1. Ca3Ga2O6 [I4/mmm]: r2SCAN+D3(BJ)-ATM E_f -2.7 eV atom⁻¹
2. fluorite-type PtAl2 [Fm-3m], +2.4% uniaxial strain along [111]: SevenNet-l3i5 (machine-learned potential) (remark: without LO-TO splitting) top zone-centre optical mode 239 cm-1
3. Cu3Sc2InO6 [C2/m]: r²SCAN B_0 145 GPa
4. ZrCuSiAs-type LaZnAsO: HSE06 E_f -2.0 eV atom⁻¹
5. MgZrZn [P4/nmm]: PBEsol electrical resistivity at 300 K 27 μΩ-cm
6. CoCu5 [Cmmm]: r²SCAN unit cell dimension a 3.618 Å, unit cell dimension b 10.62 Å, c lattice constant 3.591 Å, ρ_calc 9.063 g/cm³, nearest-neighbor distance averaged over all atoms 2.522 Å
7. Ga2O [P63mc]: MS-PBEl near-Fermi-level density of states (DOS, window half-width ≈ 0.2 eV) 0.133 states/eV per atom
8. B4AlPSb4 [R3m]: PET-MAD-S 1.6 (machine-learned potential) elastic stiffness c44 46.74 GPa, Poisson's ratio from the Hill-averaged bulk and shear moduli 0.251, Vickers hardness (empirical model) 8.230 GPa, longitudinal acoustic velocity (polycrystalline average) 5.572 km s⁻¹, speed of sound (shear waves, polycrystal) 3.214 km s⁻¹, Debye temperature from elastic constants 401.6 K
9. TeSe2 [C2], -0.75% biaxial strain in the (010) plane: HSE06+D3(BJ) theoretical minimum direct band gap 1.326 eV
10. Sc2MnFeAu8 [I4/mmm]: HSE06 near-Fermi-level density of states (DOS, window half-width ≈ 0.4 eV) 0.299 states/eV per atom, spin polarization P close to the Fermi level 0.33 %, largest local magnetic moment (spin contribution) 4.541 μ_B, ScMnAu4–ScFeAu4 mixing energy (P4/mmm endmembers as reference) -12.78 meV atom⁻¹
11. MgSn2 [C2/m], on the lattice of InSn2: PBEsol near-Fermi-level density of states (DOS, window half-width ≈ 0.2 eV) 0.553 states/eV per atom, average band velocity magnitude at E_F 9.588 10⁵ m/s, direction-averaged Drude plasma frequency 8.861 eV, direction-averaged ρλ 7.974 10⁻¹⁶ Ω m²
12. Li2MgThTe4 [P2/m]: PET-OMat-S (machine-learned potential) lowest q = 0 optical phonon frequency ν_opt (minus sign if imaginary) 40.61 cm-1
13. anti-CdI2-type W2C: r²SCAN ρ_calc 16.83 g/cm³, nearest-neighbor distance averaged over all atoms 2.121 Å, unit cell dimension a 3.048 Å, c lattice constant 4.655 Å, avg. NN distance at the W site (3 neighbors) 2.121 Å [measured: density = 17.2 g/cm³ (Mo2C type, pycnometer), a = 2.997, c = 4.728 Å]
14. CaPdAlSi2 [I-4m2], +1.2% biaxial strain in the (100) plane: r²SCAN c lattice constant 10.66 Å, ρ_calc 4.280 g/cm³, nearest-neighbor distance averaged over all atoms 2.578 Å, minimum distance from Ca to its nearest neighbors 3.123 Å, longest Ca–neighbour distance in the first coordination sphere 3.380 Å, strain perpendicular to the (100) plane -0.829 %
15. ordered Ti2.5Hf0.5Sb [P-4m2]: HSE06 (remark: doubtful: the average over energy may be far from the value at the Fermi level itself, and can even change the other way) near-Fermi-level density of states (DOS, window half-width ≈ 0.2 eV) 1.202 states/eV per atom
16. Sc2Rh4Cu2B [I4/mmm]: r²SCAN cell volume per atom 14 Å^3/atom